Computed values

At the r2SCAN+rVV10 level, a Si atom (in C8H23OSb2Si2; bonded to 3 C and Sb; one of 2 alike) of the adsorbed product of the step O-Sb(OEt)2* + Sb(SiMe3)3 → O-Sb(OEt)(Sb(SiMe3)2)* + SiMe3(OEt) (earlier: Sb(OEt)3 binds at O-H and loses OEt as EtOH) on SiO2(101) (α-cristobalite, single SiOH: 4.9 nm⁻²) (surface concentration Γ = 0.61 nm⁻²) (remark: the product may have lower forms) shows a smallest bond length d(Si–C) of 1.87 Å, a largest bond length d(Si–C) of 1.88 Å, a Si-Sb bond distance of 2.59 Å and a Δz above the uppermost heavy atom of the adsorbate-free surface of 2.8 Å.